Simulation summary

amorphous 2:1:2 indium-gallium-zinc oxide, O atom (bonded to 2 In and 1 Zn; 3.02 Å from the defect) at interstitial H (charge -1; as H on metal; nearest metals Zn at 1.6 Å, Ga at 2.9 Å, In at 3.0 Å, Zn at 3.0 Å and In at 3.5 Å)
functional: HSE06 on r2SCAN geometries
remark: such values missed their lab check; a learned potential made the glass; usually not the lowest form at this charge
¹⁷O quadrupole coupling constant (C_Q): 4.50 MHz

amorphous 1:4:1 indium-gallium-zinc oxide, O atom (bonded to 1 In and 2 Ga; 2.83 Å from the defect) (the higher in coupling of 2 such) at interstitial H (charge -1; as H on metal; nearest metals Ga at 1.6 Å, Zn at 2.7 Å, Ga at 3.1 Å, Ga at 3.2 Å and Zn at 3.3 Å)
functional: r²SCAN
remark: such values missed their lab check; a learned potential made the glass; usually not the lowest form at this charge
¹⁷O quadrupole coupling constant (C_Q): 4.67 MHz
asymmetry parameter of the nuclear quadrupole interaction: 0.31

amorphous 2:3:1 indium-gallium-zinc oxide, O atom (bonded to 1 In and 2 Ga; 3.86 Å from the defect) at interstitial H (charge +1; as a hydroxyl; nearest metals Zn at 2.3 Å, Zn at 2.4 Å, Ga at 2.4 Å, Ga at 2.5 Å and In at 3.0 Å)
functional: HSE06 on r2SCAN geometries
remark: such values missed their lab check; a learned potential made the glass
¹⁷O quadrupole coupling constant (C_Q): 4.22 MHz

amorphous 3:2:1 indium-gallium-zinc oxide, O atom (bonded to 2 In and 1 Ga; 3.29 Å from the defect) at interstitial H (charge -1; as a hydroxyl; nearest metals In at 2.6 Å, Zn at 2.6 Å, In at 2.7 Å, Ga at 2.8 Å and Ga at 3.0 Å)
functional: r²SCAN
remark: such values missed their lab check; a learned potential made the glass; it may ionize in a larger cell; metals trap two of the electrons, and in HSE06 such forms are almost never as stable as charge +1
¹⁷O quadrupole coupling constant (C_Q): 4.79 MHz
asymmetry parameter of the nuclear quadrupole interaction: 0.33

amorphous In-Ga-Zn oxide (In:Ga:Zn = 1:3:6), O atom (bonded to 2 Ga and 1 Zn; 3.69 Å from the defect) at an O vacancy holding one H (charge +1; as H on metal; the missing O was bonded to 1 Ga and 3 Zn; nearest metals Ga at 1.7 Å, Zn at 2.0 Å, Zn at 2.1 Å, Zn at 2.6 Å and Zn at 3.4 Å)
functional: LAK on r2SCAN geometries
remark: such values missed their lab check; a learned potential made the glass
¹⁷O quadrupole coupling constant (C_Q): 5.71 MHz

amorphous 1:2:1 indium-gallium-zinc oxide, O atom (bonded to 1 In, 1 Ga and 1 Zn; 2.38 Å from the defect) at an O vacancy holding two H (charge +2; as one H on metal and a hydroxyl; the missing O was bonded to 2 In, 1 Ga and 1 Zn; nearest metals Zn at 2.0 Å, In at 2.2 Å, In at 2.3 Å, Ga at 2.5 Å and In at 3.4 Å)
functional: LAK on r2SCAN geometries
remark: such values missed their lab check; a learned potential made the glass; the sign means little, as η is near 1
¹⁷O quadrupole coupling constant (C_Q): -3.54 MHz

a-InZnO (In:Zn = 1:2), O atom (bonded to 1 In and 3 Zn; 3.27 Å from the defect) at an O vacancy (charge +2; the missing O was bonded to 2 In and 2 Zn; nearest metals In at 2.4 Å, Zn at 2.5 Å, Zn at 2.7 Å, In at 2.8 Å and Zn at 2.9 Å)
functional: HSE06 on r2SCAN geometries
remark: such values missed their lab check; a learned potential made the glass; includes a lasting rearrangement of the glass
¹⁷O quadrupole coupling constant (C_Q): 2.47 MHz

a-GaZnO (Ga:Zn = 1:5), O atom (neighbours Zn at 1.87 Å (which has 3 O), Zn at 1.93 Å (4 O), Zn at 1.98 Å (4 O), Zn at 2.29 Å (4 O); 2.61 Å from the defect) at interstitial H (charge -1; as H on metal; nearest metals Zn at 1.7 Å, Zn at 1.7 Å, Ga at 2.9 Å, Zn at 3.2 Å and Zn at 3.2 Å)
functional: r²SCAN
remark: such values missed their lab check; a learned potential made the glass; usually not the lowest form at this charge; the sign means little, as η is near 1
¹⁷O quadrupole coupling constant (C_Q): 3.70 MHz
asymmetry parameter of the nuclear quadrupole interaction: 0.91

a-InZnO (In:Zn = 5:1), O atom (bonded to 2 In and 1 Zn; 3.70 Å from the defect) at interstitial H (charge -1; as a hydroxyl; nearest metals Zn at 2.5 Å, In at 2.6 Å, In at 2.9 Å, In at 2.9 Å and In at 3.0 Å)
functional: r²SCAN
remark: such values missed their lab check; a learned potential made the glass; it may ionize in a larger cell; metals trap two of the electrons, and in HSE06 such forms are almost never as stable as charge +1
¹⁷O quadrupole coupling constant (C_Q): -4.25 MHz
asymmetry parameter of the nuclear quadrupole interaction: 0.86

amorphous In-Ga-Zn oxide (In:Ga:Zn = 4:1:1), O atom (bonded to 2 In and 1 Ga; 2.45 Å from the defect) at interstitial H (charge -1; as H on metal; nearest metals Ga at 1.6 Å, Zn at 1.8 Å, In at 2.5 Å, Zn at 2.7 Å and Ga at 3.1 Å)
functional: LAK on r2SCAN geometries
remark: such values missed their lab check; a learned potential made the glass; usually not the lowest form at this charge; includes a lasting rearrangement of the glass
¹⁷O quadrupole coupling constant (C_Q): 4.82 MHz

amorphous 1:1:2 indium-gallium-zinc oxide, O atom (bonded to 2 In and 1 Ga; 3.96 Å from the defect) at interstitial H (charge -1; as a hydroxyl; nearest metals Ga at 2.3 Å, Zn at 2.5 Å, Ga at 2.5 Å, Ga at 2.8 Å and Zn at 3.0 Å)
functional: HSE06 on r2SCAN geometries
remark: such values missed their lab check; a learned potential made the glass; metals trap two of the electrons, and in HSE06 such forms are almost never as stable as charge +1; includes a lasting rearrangement of the glass
¹⁷O quadrupole coupling constant (C_Q): 4.42 MHz

amorphous 2:1:3 indium-gallium-zinc oxide, O atom (bonded to 1 In and 3 Zn; 3.92 Å from the defect) at interstitial H (charge +1; as a hydroxyl; nearest metals Zn at 2.3 Å, Ga at 2.5 Å, Ga at 2.6 Å, In at 2.6 Å and In at 2.9 Å)
functional: r²SCAN
remark: such values missed their lab check; a learned potential made the glass
¹⁷O quadrupole coupling constant (C_Q): 0.99 MHz
asymmetry parameter of the nuclear quadrupole interaction: 0.69